Task: estimate the the RPA on the rivals' mixture (on r2SCAN's orbitals) result for the gold cadmium silicide Au5CdSi (P4/mmm).
Answer: energy above the rivals' mixture by the RPA 36 meV per atom

Task: estimate the phonons at Γ and the response to a field (r2SCAN) result for TlCuZrS3 (Cmcm) (temperature: 900, bands: hse06, carriers: electrons, doping: 19).
Answer: static permittivity, as AMSET was given it 41.6 and polar phonon's effective energy 25 meV

Task: estimate the r2SCAN+U result for the magnesium iron fluoride MgFeF4 (Cmmm).
Answer: bulk modulus 109 GPa

Q: What does vdW-DF-cx give for Cu2Ag2Sn intermetallic (R-3m)?
A: The volume is 15.8 Å³/atom.

Task: estimate the DFT-PBEsol result for CaTiTa2V2Co2Ru3Sb6 (P3m1).
Answer: shear modulus 56 GPa and Young's modulus 146 GPa

Task: estimate the r2SCAN+rVV10 result for RhPS (R3).
Answer: calculated band gap 1.73 eV

Task: estimate the r2SCAN+rVV10 result for CaP4 (P41212).
Answer: magnetic moment 0.00 μB/atom

Q: What does DFT (r2SCAN) give for a (22-1)-oriented surface of barium lead scandium sulfide Ba2PbSc2S6 (C2/c) (remark: perhaps lowered by a distortion)?
A: The surface energy is 0.55 J/m2.